Calculated properties

diamond cubic silicon, complex of an O interstitial and a substitutional B atom, charge -1, C1 but nearly Cs symmetry, local vibrational mode: the 2nd highest of 5 / RPBE at r²SCAN's lattice / ω_harm (64-site cell, 1 k-point) 671 cm-1
amorphous InGaZnO4, Ga atom (bonded to 6 O at 1.92 to 2.23 Å), defect-free, quenched sample 6 / HSE06 on r²SCAN geometries (remark: such values missed their lab check; a learned potential made the glass) / C_Q(⁷¹Ga) 12.1 MHz
amorphous Si3N4 with 4.3 NH2 and 4.3 NH per nm², carrying the product of Ru(tmm)(CO)3 → Ru(tmm)(CO)2* + CO, reaction Ru(tmm)(CO)2* + H2 → RuH(CO)2(tmm·H)* (and then RuC6H8O2 leaves to the gas), 1.16 nm² cell, gas at 10 Pa / transition-state theory on rev-vdW-DF2//r²SCAN+rVV10 (remark: not checked against measurements; an upper limit; its edge-sharing tetrahedra may be unusually reactive; one patch of a glass that a learned potential made; the slab has a lower form) / log10 of the site-normalised net rate (s⁻¹) at 150 °C, parallel reactions not considered -7.0 / log10 of the site-normalised net rate (s⁻¹) at 250 °C, parallel reactions not considered -4.9 / log10 of the site-normalised net rate (s⁻¹) at 350 °C, parallel reactions not considered -3.5 / log10 of the site-normalised net rate (s⁻¹) at 450 °C, parallel reactions not considered -2.5
tricarbonyl(1,3-cyclohexadiene)ruthenium adsorbed on hydroxylated α-Al2O3(0001), with 15.3 bridging OH per nm², molecularly adsorbed at 0.73 per nm² / rev-vdW-DF2//r²SCAN+rVV10 (remark: not checked against measurements) / adsorption energy, defined as E(adsorbate/surface) − E(surface) − E(free adsorbate) -0.64 eV
hydroxylated m-HfO2(-111) slab with 2.3 singly coordinated and 2.3 bridge-bonded OH groups per nm² of surface, O atom (in C2H7OSi; bonded to H and Si, and to Hf of the surface) of the adsorbed product of the step O-SiMe2(NMe2)* + H2O → O-SiMe2(OH)* + HNMe2 (earlier: SiMe2(NMe2)2 binds at O-H and loses NMe2 as HNMe2), surface coverage 0.76 nm⁻² / r²SCAN ΔSCF on r²SCAN+rVV10 geometries (remark: not checked against measurements; the product may have lower forms) / E_B(O 1s) − E_B(O 1s of O bonded to 2 H in gas-phase H2O) -1.63 eV / O 1s initial-state shift vs. O bound to 2 H in H2O(g) 1.29 eV / O 1s final-state shift (screening part only) vs. O bonded to 2 H in H2O(g) -2.92 eV
elementary step Ir(C2H5)(CO)3* + * → Ir(CO)3* + C2H5* on Ir(111) / harmonic transition-state theory on r²SCAN+rVV10//rev-vdW-DF2 (remark: the same calculation in rev-vdW-DF2 missed its lab check on barriers; the barrier may be far too high, as the path may not begin at the reactant's lowest pose) / log10 of the reverse rate constant in s⁻¹ at 300 °C, per site at unit coverages 0.5
reaction Mo((CH3)3CN)2(N(CH3)2)2* → Mo((CH3)3CN)2(CH3NCH2)(N(CH3)2)* + H* on Mo(110) precovered with 1.1 (CH3)3CN per nm², surface cell area 1.75 nm² / RPBE//rev-vdW-DF2 / E_TS − E(gas-phase reactant) 0.94 eV / change in apparent activation energy relative to the clean surface, both measured from the gas phase 0.89 eV
SiH2F2 adsorbed on Si-terminated tetragonal WSi2(112) / r²SCAN+rVV10//rev-vdW-DF2 (remark: the same calculation in rev-vdW-DF2 missed its lab check on binding energies) / ΔG_ads (harmonic approximation, 200 °C, 10 Pa) 0.81 eV / ΔG_ads (harmonic approximation, 300 °C, 10 Pa) 1.03 eV / ΔG_ads (harmonic approximation, 400 °C, 10 Pa) 1.23 eV
the gas-phase reaction TaCl2(NMe2)3 → TaCl(NMe2)3 + Cl / ωB97M-V//PBE0-D3(BJ) / bond dissociation enthalpy (BDE) at 298 K 400.4 kJ/mol / reaction Gibbs free energy at 298 K and 1 bar 356 kJ/mol / reaction Gibbs free energy at 500 K and 1 bar 327 kJ/mol / reaction Gibbs free energy at 700 K and 1 bar 299 kJ/mol
oxygen vacancy in amorphous mixed Ga–Zn oxide, metal ratio Ga:Zn = 1:2, average over 6 sites, each O site surrounded by 1 Ga + 2 Zn / DFT-HSE06 (remark: a learned potential made the glass; not checked against measurements; the RPA puts such levels lower in energy) / E_CBM − E(+2/0) with both charge states at the same site 0.53 eV
monoclinic (P21/c) ZrO2 with In on 6.25% of the cation sites and Ta on 6.25% of the cation sites, stress-free, one quasi-random Zr28In2Ta2O64 cell / DFT-HSE06 (remark: not checked against measurements) / orientationally averaged ε_∞ 4.53
α-cristobalite SiO2(101) slab with single (Q3) silanols at a coverage of 4.9 nm⁻², surface O atom (bonded to Si, and to Zr of the adsorbate; 0.2 Å below the adsorbate-free surface's top heavy atom) beside the adsorbed product of the step O-Zr(C5H5)(NMe2)2* + O3 → O-Zr(C5H5)(NMe2)(NMeCH2-OOOH)* (earlier: ZrCp(NMe2)3 binds at O-H and loses NMe2 as HNMe2), surface coverage 0.61 nm⁻² / r²SCAN ΔSCF on r²SCAN+rVV10 geometries (remark: its lab check passed, but had no case like this; the product may have lower forms) / O 1s XPS binding energy referred to the vacuum level of the surface before adsorption and calibrated to a single measured peak 536.66 eV / E_B(O 1s) − E_B(substrate O 1s) -1.31 eV / O 1s CLS in the initial-state approximation, relative to the substrate peak -0.45 eV / screening component of the substrate-referenced oxygen 1s binding-energy shift -0.86 eV
atomic fluorine on the bare Ni(100) surface, coverage of 1.04 nm⁻² / r²SCAN+rVV10 / d_min(F_ads-Ni_surf) 2.14 Å
bare Ru(0001), surface Ru atom (bonded to 9 Ru, and to Ti of the adsorbate; level with the adsorbate-free surface's top heavy atom) beside the adsorbed product of the step Ti(NMe2)4 → Ti(NMe2)3* + NMe2*, coverage 0.99 per nm² / r²SCAN on r²SCAN+rVV10 geometries (remark: the product may have lower forms) / initial-state Bader charge of Ru (no core hole) -0.33 e / QTAIM charge of Ru in the presence of the core hole, including the hole's charge -0.57 e
wurtzite beryllium oxide (P6_3mc), As-for-Be substitution / DFT-HSE06 (remark: an unsure finite-size correction; the host's gap may be too narrow) / (3−/5−) transition level above the valence band 8.66 eV / (3−/5−) transition level below the conduction band 0.90 eV
metathesis reaction GeH4 + AlCl3 → GeH3Cl + AlHCl2 in the gas phase / PW6B95-D3(BJ)//ωB97X-D3(BJ) (remark: not checked against measurements; the saddle lies below the separated products) / activation enthalpy at 298 K relative to the separated reactants on the singlet surface 70.2 kJ/mol